{"formula": "monoclinic ordered SnS0.5Se0.25Te0.25", "sg": "Pm, monoclinic", "xc": "r2SCAN+rVV10", "mean distance from the Sn site to its first shell of neighbours [Å]": 2.691}
{"formula": "monoclinic Sn2CGe", "sg": "Cm, monoclinic", "xc": "DFT-PBE", "mean distance from the Sn site to its first shell of neighbours [Å]": 2.367}